DFT results

WMn2B2 in Cmmm, No. 65 was studied in r2SCAN, where its density equals 10.70 g/cm³, its energy above competing phases equals 59 meV/atom, its cohesive energy equals 5.71 eV/atom and its states at Fermi level equals 0.44 per eV per atom.